DFT results

r2SCAN run on K6B2As3P in P1 finished: theoretical density = 2.320 g/cm3, average distance from each atom to its closest neighbor = 2.495 Å, lattice parameter along the a axis = 6.555 Å, cell length b = 6.571 Å, c = 9.160 Å, ⟨dNN⟩ for P = 1.764 Å
PBEsol run on monoclinic Sr₂ZnGe₃ in Cm finished: theoretical density = 5.515 g/cm3, average distance from each atom to its closest neighbor = 2.749 Å, lattice parameter along the a axis = 10.84 Å, cell length b = 4.394 Å, c = 7.281 Å, cell angle beta (conventional cell) = 127.2 °
HSE06 run on AuRhSe2 in R-3m finished: theoretical density = 8.679 g/cm3, average distance from each atom to its closest neighbor = 2.434 Å, lattice parameter along the a axis = 3.726 Å, c = 21.86 Å, average distance from the Rh site to its 6 nearest neighbors = 2.474 Å
r2SCAN run on orthorhombic ZrAuZn in Amm2 finished: theoretical density = 11.07 g/cm3, average distance from each atom to its closest neighbor = 2.739 Å, average distance from Au to its 11 nearest neighbors = 2.898 Å
r2SCAN+rVV10 run on tetragonal strontium oxide in P4/nmm finished: theoretical density = 5.334 g/cm3, average distance from each atom to its closest neighbor = 2.444 Å, average distance from Sr to its 4 nearest neighbors = 2.444 Å [observed: SrO (Fm-3m): density = 4.9 g/cm³]
r2SCAN run on tetragonal TiSiSb in P4/nmm finished: theoretical density = 6.105 g/cm3, average distance from each atom to its closest neighbor = 2.685 Å, lattice parameter along the a axis = 3.623 Å, c = 8.195 Å, average distance from the Ti site to its 9 nearest neighbors = 2.784 Å
HSE06 run on rhombohedral Ca₂BiIO₆ in R3 finished: theoretical density = 5.331 g/cm3, average distance from each atom to its closest neighbor = 2.055 Å, lattice parameter along the a axis = 5.768 Å, c = 16.61 Å, average distance from the Bi site to its 3 nearest neighbors = 2.103 Å
r2SCAN run on orthorhombic Mg₂ZnS₂Te in Cmc2₁ finished: theoretical density = 3.430 g/cm3, average distance from each atom to its closest neighbor = 2.439 Å, lattice parameter along the a axis = 12.23 Å, cell length b = 7.161 Å, c = 6.760 Å, average distance from Te to its 4 nearest neighbors = 2.710 Å